Compound; Case; Functional; Remark; Result
decomposition of surface-bound CH₃C(CH)OH to surface-bound CH₃C(C)OH and hydrogen adatom on Ir(211); -; rev-vdW-DF2; -; "C-H distance in the transition state (breaking bond) 1.46 Å; magnitude of the transition state's imaginary frequency (rigid slab) 751 cm-1; net Bader charge on the adsorbate in the transition state -0.17 e; zero-point correction to the forward barrier -0.13 eV"
decomposition of surface-bound CH₃CH₂C(O)CHCHCCH to surface-bound CH₃CHC(O)CHCHCCH and hydrogen adatom on Mo(110); -; rev-vdW-DF2; -; "C-H distance in the transition state (breaking bond) 1.47 Å; magnitude of the transition state's imaginary frequency (rigid slab) 793 cm-1; net Bader charge on the adsorbate in the transition state -2.20 e; zero-point correction to the forward barrier -0.12 eV"
the reaction Ru(C2H5)Cp(CO)2* → Ru(CH3CH)Cp(CO)2* + H* on Ru(0001) precovered with 5.0 O per nm²; 1.59 nm² cell; rev-vdW-DF2; -; "C-H distance in the transition state (breaking bond) 1.48 Å; magnitude of the transition state's imaginary frequency (rigid slab) 732 cm-1; net Bader charge on the adsorbate in the transition state -0.69 e; zero-point correction to the forward barrier -0.16 eV"
reaction cyclo[C(CH2CH3)CH2CH2CH2CH2]* → cyclo[C(CH2CH3)CH2CH2CH2CH]* + H* on Ni/Si-terminated NiSi(010) (axes b < a < c); -; rev-vdW-DF2; -; "C-H distance in the transition state (breaking bond) 1.67 Å; magnitude of the transition state's imaginary frequency (rigid slab) 893 cm-1; net Bader charge on the adsorbate in the transition state -0.75 e; zero-point correction to the forward barrier -0.14 eV"
decomposition of surface-bound CH₃N(CH₂)CH₂O to surface-bound CH₃N(CH₂)CHO and hydrogen adatom on Cu(111); -; rev-vdW-DF2; -; "C-H distance in the transition state (breaking bond) 1.58 Å; magnitude of the transition state's imaginary frequency (rigid slab) 786 cm-1; net Bader charge on the adsorbate in the transition state -0.44 e; zero-point correction to the forward barrier -0.17 eV"
reaction Ti(N(CH3)2)2Cl2* → Ti(CH3NCH2)(N(CH3)2)Cl2* + H* on Al-terminated γ-TiAl(110); -; rev-vdW-DF2; -; "C-H distance in the transition state (breaking bond) 1.58 Å; magnitude of the transition state's imaginary frequency (rigid slab) 1072 cm-1; net Bader charge on the adsorbate in the transition state -2.02 e; zero-point correction to the forward barrier -0.21 eV"
decomposition of surface-bound CH₃N(CH₃)CHCHN(CH₃)CH₃ to surface-bound CH₃N(CH₃)CHCN(CH₃)CH₃ and hydrogen adatom on Co(0001); -; rev-vdW-DF2; -; "C-H distance in the transition state (breaking bond) 1.60 Å; magnitude of the transition state's imaginary frequency (rigid slab) 881 cm-1; net Bader charge on the adsorbate in the transition state -0.46 e; zero-point correction to the forward barrier -0.14 eV"
reaction Cu(iPr-amd)* → Cu(CH3CH(CH2)NC(CH3)NCH(CH3)CH3)* + H* on Al-terminated θ-CuAl2(001) precovered with 6.6 CH3 per nm²; 1.83 nm² cell, iPr-amd: N,N'-diisopropylacetamidinate; rev-vdW-DF2; "the surface itself rearranges; the layer rearranges into a higher form than its reference, and a lower one may exist"; "C-H distance in the transition state (breaking bond) 1.57 Å; magnitude of the transition state's imaginary frequency (rigid slab) 1183 cm-1; net Bader charge on the adsorbate in the transition state -1.53 e; zero-point correction to the forward barrier -0.20 eV"
the reaction CH2CHCHC* → CHCHCHC* + H* on Si-terminated ZrSi2(021) (axes c < a < b); -; rev-vdW-DF2; -; "C-H distance in the transition state (breaking bond) 1.79 Å; magnitude of the transition state's imaginary frequency (rigid slab) 904 cm-1; net Bader charge on the adsorbate in the transition state -2.43 e; zero-point correction to the forward barrier -0.16 eV"
formation of CH₃CH₂CH₂* and an adsorbed hydrogen atom from CH₃CH₂CH₃* on silicon-terminated C49-type TiSi₂(021) (Miller indices for a < c < b); -; rev-vdW-DF2; -; "C-H distance in the transition state (breaking bond) 1.50 Å; magnitude of the transition state's imaginary frequency (rigid slab) 1203 cm-1; net Bader charge on the adsorbate in the transition state -0.41 e; zero-point correction to the forward barrier -0.15 eV"
cyclo[CCH₂CH₂CH(O)CHCH₂CH₂CH]* → cyclo[CCH(O)CH₂CH₂CCHCH₂CH₂]* + H* on Rh(211); -; rev-vdW-DF2; -; "C-H distance in the transition state (breaking bond) 1.50 Å; magnitude of the transition state's imaginary frequency (rigid slab) 695 cm-1; net Bader charge on the adsorbate in the transition state -0.64 e; zero-point correction to the forward barrier -0.11 eV"
CH₃CHCH₃_ads → CH₃CCH₃_ads + H_ads on silicon-terminated NiSi₂(111); -; rev-vdW-DF2; -; "C-H distance in the transition state (breaking bond) 1.84 Å; magnitude of the transition state's imaginary frequency (rigid slab) 718 cm-1; net Bader charge on the adsorbate in the transition state -0.89 e; zero-point correction to the forward barrier -0.19 eV"
bond scission in CH₃C(CH)CH* yielding CH₂C(CH)CH* + H* on hexagonal MoSi₂(101̄1) terminated by Si atoms; -; rev-vdW-DF2; -; "C-H distance in the transition state (breaking bond) 1.82 Å; magnitude of the transition state's imaginary frequency (rigid slab) 599 cm-1; net Bader charge on the adsorbate in the transition state -2.20 e; zero-point correction to the forward barrier -0.16 eV"
bond-breaking step that turns adsorbed CH₃NH₂ into adsorbed CH₂NH₂ plus hydrogen adatom on Al/Rh-terminated RhAl(110); -; rev-vdW-DF2; -; "C-H distance in the transition state (breaking bond) 1.51 Å; magnitude of the transition state's imaginary frequency (rigid slab) 970 cm-1; net Bader charge on the adsorbate in the transition state -0.23 e; zero-point correction to the forward barrier -0.17 eV"
elementary step CH₂CH* → CH₂C* + H* on the Ni-terminated (100) surface of δ-Ni₂Si (axes b < a < c); -; rev-vdW-DF2; -; "C-H distance in the transition state (breaking bond) 1.67 Å; magnitude of the transition state's imaginary frequency (rigid slab) 675 cm-1; net Bader charge on the adsorbate in the transition state -0.85 e; zero-point correction to the forward barrier -0.17 eV"
CH₂CC_ads → CHCC_ads + H_ads on silicon-terminated NbSi₂(101̄2); -; rev-vdW-DF2; -; "C-H distance in the transition state (breaking bond) 1.66 Å; magnitude of the transition state's imaginary frequency (rigid slab) 981 cm-1; net Bader charge on the adsorbate in the transition state -2.96 e; zero-point correction to the forward barrier -0.14 eV"
HCO_ad → CO_ad + H_ad on RhSi(011) (MnP-type, Si-terminated, axes b < a < c); -; rev-vdW-DF2; -; "C-H distance in the transition state (breaking bond) 1.44 Å; magnitude of the transition state's imaginary frequency (rigid slab) 504 cm-1; net Bader charge on the adsorbate in the transition state -0.25 e; zero-point correction to the forward barrier -0.15 eV"
formation of CH₃CCH* and H* from adsorbed CH₃CHCH on (010)-oriented ScSi with Sc/Si surface termination (Miller indices for c < a < b); -; rev-vdW-DF2; the program warned about an electronic state; "C-H distance in the transition state (breaking bond) 1.80 Å; magnitude of the transition state's imaginary frequency (rigid slab) 797 cm-1; net Bader charge on the adsorbate in the transition state -1.25 e; zero-point correction to the forward barrier -0.22 eV"
the reaction CH3N(C)CH2CCH2* + O* → CH3N(C)CH2CCH* + OH* on Ni(111); -; rev-vdW-DF2; -; "C-H distance in the transition state (breaking bond) 1.39 Å; H-O distance in the transition state (forming bond) 1.31 Å; magnitude of the transition state's imaginary frequency (rigid slab) 1468 cm-1; net Bader charge on the adsorbate in the transition state -1.32 e; zero-point correction to the forward barrier -0.12 eV"
HCHO_ads → HCO_ads + H_ads on silicon-terminated Mo₃Si(110); -; rev-vdW-DF2; -; "C-H distance in the transition state (breaking bond) 1.90 Å; magnitude of the transition state's imaginary frequency (rigid slab) 164 cm-1; net Bader charge on the adsorbate in the transition state -1.12 e; zero-point correction to the forward barrier -0.16 eV"
reaction CH* → C* + H* on Al/Sc-terminated Al3Sc(111) precovered with 14.6 N per nm²; 1.16 nm² of surface per periodic cell; rev-vdW-DF2; "the layer has a lower arrangement that the search missed; the barrier may be too high, as the path starts above the reactants' lowest state; the surface itself rearranges; counts from the reactant's rearranged layer; may include a further rebuilding of the surface"; "C-H distance in the transition state (breaking bond) 1.65 Å; magnitude of the transition state's imaginary frequency (rigid slab) 1019 cm-1; net Bader charge on the adsorbate in the transition state -2.85 e; zero-point correction to the forward barrier -0.16 eV"